First-principles data

compound & space group & case & functional & result \\
\hline
Nb3Te2 & I4/mmm & +2% biaxial strain in the (001) plane & r2SCAN+D3(BJ) & volume 22.9 Å³/atom \\
IrSe2 & No. 136 & - & rSCAN & density of states within about 0.2 eV of the Fermi level 1.125 states/eV per atom \\